compound	space group	system	functional	remark	volume [Å³ per atom]
orthorhombic ordered Si0.25Ge0.75O2	Immm	+1.5% isotropic strain within the (001) plane	PBEsol	-	9.3
InGaAlP3	P3m1	-	PET-OMAD-S (machine-learned potential)	-	21.9
trigonal YScAlN3	P3m1	-	PBE	-	11.6
GeSc2Se2Te2	R3m	+1% biaxial strain in the (0001) plane	rVV10	-	27.6
orthorhombic Sc2NbO5	Cmc2_1	-	PBE	-	13.4
orthorhombic Ti3GeO8	Cmmm	-2.4% isotropic strain within the (010) plane	MACE-MPA-0 (machine-learned potential)	-	10.0
rhombohedral Sc2MgO4	R3m	at 5 gigapascals	PBEsol	-	11.7
trigonal ordered SnS1.5Se0.5	P3m1	at 1.5 gigapascals	r2SCAN+D3(BJ)	-	22.5
rhombohedral ordered MgGe0.5Si0.5O3	R3	+2% isotropic strain within the (0001) plane	rigid-ion Morse (force field)	-	9.9
tetragonal CoNiAl2	P4/mmm	-	EAM (force field)	-	11.6
orthorhombic CoNiF4	Cmmm	+2.4% isotropic strain within the (001) plane	LDA+U	doubtful: the cell isn't fully relaxed	10.8
trigonal AuCu5I6	P3m1	+2% isotropic strain within the (11-20) plane	GFN1-xTB (tight binding)	-	31.2